Crystal, System, Method, Remark, Result
"a 6-atom Ag cluster on bare Si(100), with buckled dimers (p(2×2))", "lowest form found, unreacted with the surface", PBEsol, the same calculation in r2SCAN+rVV10 missed its lab check; may include a change of the surface itself, energy released per atom when isolated adatoms aggregate into the cluster (positive if exothermic) 0.25 eV; energy to remove one atom from the cluster as an isolated adatom 0.37 eV
a 4-atom Mg cluster on bare C54-TiSi2(001), "lowest form found, unreacted with the surface", PBEsol, "the same calculation in r2SCAN+rVV10 missed its lab check; rests on an intact structure that is metastable against reacting with the surface; the thin slab distorts; the surface is metastable, as it has a lower form", energy released per atom when isolated adatoms aggregate into the cluster (positive if exothermic) 0.45 eV; energy to remove one atom from the cluster as an isolated adatom 0.57 eV; energy per atom above the bulk-metal reference 0.09 eV; E_b/n relative to isolated gas-phase atoms (positive = bound) 1.63 eV; energy cost of dividing into two surface-bound clusters with 2 and 2 atoms 0.85 eV
"a 4-atom Al cluster on TiN(111), with a full layer of F in the places of the next N", "lowest form found, unreacted with the surface", RPBE, the same calculation in r2SCAN+rVV10 missed its lab check; the intact adatom is only metastable; rests on an intact structure that is metastable against reacting with the surface; an idealized termination, energy released per atom when isolated adatoms aggregate into the cluster (positive if exothermic) 0.49 eV; energy to remove one atom from the cluster as an isolated adatom 1.07 eV
Zn_n cluster (n = 5) on a clean wurtzite ZnO(10-10) slab, "most stable structure located, not reacted with the substrate", rev-vdW-DF2, the same calculation in r2SCAN+rVV10 missed its lab check, energy released per atom when isolated adatoms aggregate into the cluster (positive if exothermic) -0.01 eV; energy to remove one atom from the cluster as an isolated adatom 0.02 eV; energy per atom above the bulk-metal reference 0.33 eV; E_b/n relative to isolated gas-phase atoms (positive = bound) 0.78 eV
Re_2 on clean GaN(10-10), "most stable structure located, not reacted with the substrate", HSE06+D3(BJ)//r2SCAN+rVV10, the same calculation in r2SCAN+rVV10 missed its lab check; rests on an intact structure that is metastable against reacting with the surface, energy released per atom when isolated adatoms aggregate into the cluster (positive if exothermic) 1.26 eV; energy to remove one atom from the cluster as an isolated adatom 2.52 eV; E_b/n relative to isolated gas-phase atoms (positive = bound) 4.12 eV
a 5-atom Co cluster on α-cristobalite SiO2(101) with 4.9 single silanols per nm², "lowest form found, unreacted with the surface", PBEsol, the same calculation in r2SCAN+rVV10 missed its lab check; may include a change of the surface itself; rests on an intact structure that is metastable against reacting with the surface; a cluster changed between flat and heaped in this method; the flat form isn't level, energy released per atom when isolated adatoms aggregate into the cluster (positive if exothermic) 2.34 eV; energy to remove one atom from the cluster as an isolated adatom 3.04 eV; energy per atom above the bulk-metal reference 2.68 eV; E_b/n relative to isolated gas-phase atoms (positive = bound) 3.14 eV; energy cost of dividing into two surface-bound clusters with 3 and 2 atoms 3.32 eV
a 4-atom Re cluster on bare RuAl(110), "lowest form found, unreacted with the surface", RPBE, the same calculation in r2SCAN+rVV10 missed its lab check, energy released per atom when isolated adatoms aggregate into the cluster (positive if exothermic) 0.78 eV; energy to remove one atom from the cluster as an isolated adatom 1.70 eV; energy per atom above the bulk-metal reference 1.40 eV; E_b/n relative to isolated gas-phase atoms (positive = bound) 5.65 eV; energy cost of dividing into two surface-bound clusters with 2 and 2 atoms 1.36 eV